DFT results

[r2SCAN shifted to the HSE06 gap] triclinic ScCsH2As2O8 in P-1, No. 2: absorption threshold for vertical transitions at α = 1 μm⁻¹ = 6.55 eV, calculated blueshift of the absorption onset from the bandgap = 0.45 eV, absorption threshold for vertical transitions at α = 10 μm⁻¹ = 6.93 eV, absorption coefficient at 589 nm from direct transitions = 0.00 per μm, ideal solar conversion efficiency of a 0.5 micron thick PV cell without phonon-assisted absorption = 0.0 %
[r2SCAN+rVV10] cubic FeC4PH12Br4 in F-43m, No. 216: C–H nearest-neighbor distance = 1.09 angstrom, C–P nearest-neighbor distance = 1.79 angstrom, Fe–Br nearest-neighbor distance = 2.34 angstrom
[r2SCAN+rVV10] monoclinic AlCuTe2 in Pm, No. 6: B/G = 2.78, P-wave velocity V_P = 2.55 km/s, v_t = 1.26 km/s, average sound speed v_avg = 1.41 km/s, Θ_D = 141 K, minimum lattice thermal conductivity κ_min = 0.32 W/(m K); vs experiment: AlCuTe2 (chalcopyrite, I-42d): Debye temperature 303 K
[r2SCAN meta-GGA] monoclinic SnAg5Pd6 in P2/m, No. 10: lightness (L*) = 81, CIELAB red-green coordinate a* = 2, b* value = 5, CIELAB chroma = 5
[r2SCAN meta-GGA] orthorhombic GaZn3Ti4 in Pmmm, No. 47: volume scaling exponent of the magnetic moment = 0.86, bulk modulus −V(∂P/∂V) = 117 GPa
[HSE06 hybrid DFT] monoclinic AuCs2F6 in C2/m, No. 12: calculated minimum vertical gap between the valence and conduction bands = 2.65 eV, bandgap calculated with spin–orbit coupling (SOC) = 2.57 eV
[r2SCAN meta-GGA] orthorhombic PdW3B3 in Cmcm, No. 63: distance between nearest boron atoms = 1.81 angstrom, Pd–B nearest-neighbor distance = 2.21 angstrom, W–B nearest-neighbor distance = 2.29 angstrom
[r2SCAN meta-GGA] rhombohedral Sn2V3Ta3 in R32, No. 155: average Bader charge of Ta = 0.12 e, average Bader charge of V = 0.54 e, average Bader charge of Sn = -0.98 e
[r2SCAN meta-GGA] rhombohedral Ga5Zn12Ca2 in R-3m, No. 166: real part ε_1 of the complex permittivity for 633 nm light = -20, imaginary part of the dielectric function at 633 nm = 36
[r2SCAN meta-GGA] Y2Co2In in Immm: formation energy from the elements = -0.25 eV per atom
[r2SCAN+rVV10] hexagonal Sc3Sb2Te in P63/mmc, No. 194: elastic tensor component C11 = 118 GPa, elastic tensor component C12 = 45.4 GPa, elastic tensor component C13 = 51.3 GPa, elastic tensor component C33 = 113 GPa, elastic tensor component C44 = 59.5 GPa
[r2SCAN meta-GGA] CsKRe2O8 in R-3m: calculated minimum vertical gap between the valence and conduction bands = 4.96 eV, bandgap calculated with spin–orbit coupling (SOC) = 4.84 eV
[r2SCAN meta-GGA] monoclinic Ga3Rh2La3 in C2/m, No. 12: number of electrons in occupied 4s states per Ga atom = 1.2, occupied Ga 4s band center relative to the Fermi level = -6.25 eV, number of electrons in occupied 4p states per Ga atom = 2.0, occupied Ga 4p band center relative to the Fermi level = -1.94 eV
[HSE06 hybrid DFT] rhombohedral MnAg2Cl6 in R-3, No. 148: calculated minimum vertical gap between the valence and conduction bands = 1.58 eV
[r2SCAN meta-GGA] monoclinic Dy2SmLi3S6 in C2/m, No. 12: m_h* (⊥ ab plane) = 0.45 m0, m_h* (∥ a) = 2.3 m0, b-axis hole mass m_h,b = 2.3 m0
[r2SCAN meta-GGA] tetragonal Ru4LaGe6 in I-42m, No. 121: average volume per atom = 17.8 Å^3/atom